1. VTaO5 (P21/m), -3% biaxial strain parallel to (010): PBEsol hole effective mass (harmonic mean over directions) 2.087 m0, strain energy E_s 26.18 meV atom⁻¹, avg. in-plane stress (+ = tension) -11.33 GPa
2. TiSrO3 (P63/mmc), +3.6% biaxial strain parallel to (0001): PBE hole effective mass (harmonic mean over directions) 1.518 m0
3. Ga6Al2TeSe7 (P3m1): r²SCAN+D3(BJ) hole effective mass (harmonic mean over directions) 0.282 m0
4. WMo3Se8 (Pmm2), -0.75% biaxial strain parallel to (010): GFN1-xTB (tight binding) hole effective mass (harmonic mean over directions) 1.034 m0, strain energy E_s 1.179 meV atom⁻¹, avg. in-plane stress (+ = tension) -1.277 GPa
5. YLaH2O4 (Pm): PBEsol hole effective mass (harmonic mean over directions) 2.205 m0
6. GeBi3SbTe7 (P3m1), -1.5% biaxial strain parallel to (0001): rev-vdW-DF2 hole effective mass (harmonic mean over directions) 0.082 m0, strain energy E_s 3.164 meV atom⁻¹, avg. in-plane stress (+ = tension) -1.020 GPa
7. AlLaO3 (Imma), at 8 GPa: PBE+D3 (remark: doubtful) hole effective mass (harmonic mean over directions) 1.589 m0
8. Ruddlesden-Popper SnSr2O4 (I4/mmm), +2% biaxial strain parallel to (100): PBE+D3 hole effective mass (harmonic mean over directions) 1.394 m0
9. Pb2SeTe (Pmn21): r²SCAN+rVV10 (remark: doubtful) hole effective mass (harmonic mean over directions) 0.146 m0
10. Sn2Ge2Se3Te (Pm), +1.6% uniaxial strain along [010]: GLLB-SC hole effective mass (harmonic mean over directions) 0.271 m0
11. ZnSnS2 (R3m): optB86b-vdW+U hole effective mass (harmonic mean over directions) 0.621 m0
12. W4S7Se (P3m1), at 0.5 GPa: PBE hole effective mass (harmonic mean over directions) 0.771 m0
13. GaIn2Sc3N6 (C2/m): LDA hole effective mass (harmonic mean over directions) 0.593 m0
14. orthorhombic SiSe2, +1% biaxial strain parallel to (100): r²SCAN+D3(BJ) hole effective mass (harmonic mean over directions) 1.303 m0, strain energy E_s 0.969 meV atom⁻¹, avg. in-plane stress (+ = tension) 0.581 GPa
15. cubic BaTiO3 (Pm-3m): GLLB-SC (remark: doubtful) hole effective mass (harmonic mean over directions) 1.571 m0
16. Zr3Si3N8 (R3), +1.2% biaxial strain in the (0001) plane: PBEsol hole effective mass (harmonic mean over directions) 1.680 m0, strain energy E_s 2.786 meV atom⁻¹, avg. in-plane stress (+ = tension) 3.565 GPa
17. Ga4AlSbAs4 (I-4m2): PBEsol hole effective mass (harmonic mean over directions) 0.074 m0
18. Ge3Si (R3m), -3% biaxial strain parallel to (10-10): r²SCAN hole effective mass (harmonic mean over directions) 0.123 m0, strain energy E_s 23.70 meV atom⁻¹, avg. in-plane stress (+ = tension) -5.979 GPa
19. 4H-SiC, +3% biaxial strain parallel to (0001): PBEsol+D3 hole effective mass (harmonic mean over directions) 0.522 m0, strain energy E_s 32.71 meV atom⁻¹, avg. in-plane stress (+ = tension) 16.02 GPa [measured: unstrained SiC (4H, P63mc): hole mass 1 m_e (density-of-states)]
20. Mg2ZnO3 (I4/mmm), +1.6% biaxial strain in the (001) plane, other dimensions held: optB88-vdW hole effective mass (harmonic mean over directions) 0.929 m0, strain energy E_s 5.602 meV atom⁻¹, avg. in-plane stress (+ = tension) 5.504 GPa
21. In2Ag2SeS3 (C2): r²SCAN hole effective mass (harmonic mean over directions) 0.309 m0, polycrystalline shear modulus in the Voigt-Reuss-Hill approximation 14.53 GPa, polycrystalline Young's modulus (Hill) 40.11 GPa, VRH Poisson's ratio 0.381, longitudinal wave velocity of the polycrystalline aggregate 3.859 km/s
22. W2S3Se (Cm), at 1 GPa: GFN1-xTB (tight binding) hole effective mass (harmonic mean over directions) 0.592 m0
23. AlGa3O6 (Cm), +2% biaxial strain parallel to (001): PBE (remark: doubtful) hole effective mass (harmonic mean over directions) 0.912 m0
24. NbScLi4N4 (P2/m), fixed Li4YNbN4 cell: PBEsol hole effective mass (harmonic mean over directions) 0.469 m0